Computed values

r²SCAN predicts that potassium sodium osmium oxide (KNaOsO4) [I-4] has an effective mass of holes in the a–b plane of 21 m0 and a hole effective mass along c of 13 m0.

r2SCAN+U predicts that barium strontium chromium oxide (BaSr2CrO5) [I4/mcm] has an effective mass of holes in the a–b plane of 20 m0.

r²SCAN predicts that BaBOF3 [P21/c] has a hole mass 28° off the bc-plane normal of 3.9 m0 and a hole effective mass at 28 degrees from the crystallographic c direction of 7.6 m0.

r²SCAN gives thallium iron plutonium oxide (TlFePuO6) [P-31c] an effective mass of holes in the a–b plane of 2.8 m0 and a hole effective mass along c of 31 m0.

r2SCAN+U predicts that strontium iron molybdenum oxide (Sr5FeMo4O15) [P1] has a hole effective mass mh* at 24° to the [10−1] axis of 1.7 m0, a hole effective mass mh* at 7° to the [111] axis of 4.6 m0 and a hole effective mass mh* at 17° to the [1−10] axis of 41 m0.

r2SCAN+rVV10 predicts that sodium strontium arsenide (NaSrAs) [P-62m] has an effective mass of holes in the a–b plane of 1.6 m0 and a hole effective mass along c of 0.21 m0.

r2SCAN+U predicts that cesium cobalt fluoride (Cs3Co2F9) [C2/c] has a mh* along [10−1] of 17 m0.

r²SCAN gives sodium lithium scandium sulfide (NaLi2Sc3S6) [C2/m] a hole effective mass mh* at 23° to the [101] axis of 0.52 m0, a mh* (∥ b) of 0.53 m0 and a hole effective mass mh* at 19° to the [10−1] axis of 4.2 m0.

r2SCAN+U predicts that CoSb2O6 [P-31m] has an effective mass of holes in the a–b plane of 6.2 m0 and a hole effective mass along c of 26 m0.

r2SCAN+rVV10 gives HPO3 [P21/c] a hole effective mass along c of 1.3 m0 and a mh* (∥ b) of 6.9 m0.

r²SCAN gives KSb(CO3)2 [C2/c] a hole eff. mass (a direction) of 2.0 m0, a mh* (∥ b) of 3.1 m0 and an effective hole mass along the ab-plane normal of 26 m0.

r²SCAN predicts that rubidium sodium neptunium oxide (RbNa2Np2O7) [I4/mmm] has an effective mass of holes in the a–b plane of 11 m0.

r2SCAN+rVV10 predicts that C12H12CdI2N2 [C2/c] has a hole effective mass at 2 degrees from the crystallographic c direction of 4.1 m0 and a mh* (∥ b) of 10 m0.

r²SCAN predicts that sodium scandium pyrophosphate [P21/c] has a mh* (∥ b) of 2.4 m0, a m* of holes at 11° from the a-axis of 3.8 m0 and an effective mass of holes at 11° to the ab-plane normal of 8.9 m0.

r2SCAN+U+rVV10 predicts that HoCrBr6 [C2] has a hole effective mass mh* at 2° to the [101] axis of 1.2 m0, a mh* (∥ b) of 3.9 m0 and a mh* along [10−1] of 22 m0.

r2SCAN+rVV10 predicts that Te2SO7 [Pmn21] has a hole eff. mass (a direction) of 1.1 m0, a hole effective mass along c of 3.3 m0 and a mh* (∥ b) of 8.8 m0.

r2SCAN+rVV10 gives rubidium lanthanum praseodymium telluride (Rb3La2PrTe6) [C2/m] a mh* (∥ b) of 0.53 m0, a hole eff. mass (a direction) of 0.53 m0 and an effective hole mass along the ab-plane normal of 2.5 m0.

r2SCAN+U gives C8H8N2Na2O14U [P-1] a m* of holes at 4° from the a-axis of 9.0 m0 and an effective mass of holes at 6° to the ac-plane normal of 41 m0.

r²SCAN predicts that SrSc2F8 [C2/m] has a hole effective mass mh* at 9° to the [10−1] axis of 4.9 m0, a mh* (∥ b) of 8.8 m0 and a hole effective mass mh* at 18° to the [101] axis of 19 m0.

r²SCAN gives CaRhF6 [R-3] an effective mass of holes in the a–b plane of 11 m0 and a hole effective mass along c of 14 m0.

r2SCAN+rVV10 gives silver tin selenide (Ag2SnSe3) [Cmc21] a hole effective mass along c of 0.82 m0, a mh* (∥ b) of 1.2 m0 and a hole eff. mass (a direction) of 2.6 m0.

r2SCAN+rVV10 predicts that CsInIBr [Pm] has an effective mass of holes at 3° to the ab-plane normal of 0.31 m0, a mh* (∥ b) of 0.81 m0 and a m* of holes at 3° from the a-axis of 1.1 m0.

r²SCAN predicts that LiNb7O12 [P21/c] has a hole mass 13° off the bc-plane normal of 2.1 m0, a hole effective mass at 13 degrees from the crystallographic c direction of 4.2 m0 and a mh* (∥ b) of 5.4 m0.

r2SCAN+U predicts that nickel iridium fluoride (NiIrF6) [R-3] has an effective mass of holes in the a–b plane of 9.3 m0 and a hole effective mass along c of 8.4 m0.